First-principles data

At the LDA level, PbSr3S4 [P4/mmm, no. 123] (remark: doubtful) shows a total (electronic + ionic) dielectric constant of 33.2.